* rhombohedral ordered Al0.5In0.5GaS3 (R3), +1.8% [0001]/[1-100] shear strain: PBE+D3(BJ) electron band mass 0.11 m0
* orthorhombic ordered Hg0.25Zn0.75Te (Amm2), under uniaxial strain of -3% in the [010] direction, other dimensions fixed: LDA electron band mass 0.07 m0
* ZrTiO4 (I-4m2), +1% biaxial strain in the (001) plane: r²SCAN electron band mass 0.80 m0
* triclinic MnCuO2 (P-1), at a pressure of 3 GPa: r²SCAN electron band mass 0.98 m0
* orthorhombic Al3B5N8 (Amm2), at a pressure of 4 GPa: r2SCAN+D3(BJ) electron band mass 0.57 m0
* monoclinic PtHfS2Se2 (Pm): PBEsol electron band mass 0.49 m0
* monoclinic ScGaO3 (C2/m), keeping the GaAlO3 lattice: PBE electron band mass 0.51 m0
* monoclinic ordered W0.5Mo0.5S1.5Se0.5 (Cm): GFN1-xTB (tight binding) (remark: doubtful: it relaxed to a cell whose proportions differ from the given one's by over 8%) electron band mass 0.75 m0
* rhombohedral NaSbSe2 (R-3m): PBEsol electron band mass 0.16 m0
* rhombohedral Pb3BeS3Se (R3m): PBEsol electron band mass 0.61 m0
* monoclinic ordered Hf0.25Zr0.25Ti0.5O2 (Pm): SCAN (remark: doubtful) electron band mass 2.60 m0
* tetragonal VNa3O4 (I-42m): r²SCAN electron band mass 2.40 m0
* monoclinic GeSi2 (Cm): PBE (remark: doubtful) electron band mass 0.29 m0
* tetragonal MgSnO2 (P4mm): PBE+D3(BJ) electron band mass 0.51 m0
* tetragonal HfAl2CaO6 (I-42m): mBJ electron band mass 1.09 m0
* orthorhombic TaBiBa2O6 (Pmm2): r²SCAN electron band mass 1.18 m0